DFT results

Formula & Symmetry & Functional & net magnetic moment μ [Bohr magnetons per atom] \\
\hline
Dion–Jacobson rubidium lanthanum tantalate & - & HSE06 & 0.00 \\
intermetallic KAu3Ga4 & P4/mmm, #123 & r²SCAN+rVV10 & 0.00 \\
GaInO3 II & - & r²SCAN+rVV10 & 0.00 \\
MnTaO4 (manganese tantalum oxide) & P-1, #2 & r²SCAN+U & 0.00 \\
Nb3B4 (niobium boride) & Immm, #71 & r2SCAN & 0.00 \\
Cu3InO6 (copper indium oxide) & Cmmm, #65 & r²SCAN+U & 0.00 \\
Sr3As4 & Fdd2 & r²SCAN+rVV10 & 0.00 \\
LiCd2GaS4 (lithium cadmium gallium sulfide) & I-42m, #121 & r2SCAN & 0.00 \\
CaCuSi2 & P21/m & r2SCAN & 0.00 \\
intermetallic SrAuZn3 & I4mm, #107 & r2SCAN & 0.00 \\
BiSb4S8 & F-43m, #216 & r²SCAN+rVV10 & 0.00 \\
intermetallic Mg5Pb2 & Ibam, #72 & r2SCAN & 0.00 \\
Ca2TiWO6 & P21/c & r²SCAN+U+rVV10 & 0.00 \\
GeSi7 & P-43m, #215 & r2SCAN & 0.00 \\
ThAsSe & P4/nmm, #129 & r²SCAN+rVV10 & 0.00 \\
Co8Si (cobalt silicide) & I4/mmm, #139 & r2SCAN & 1.54 \\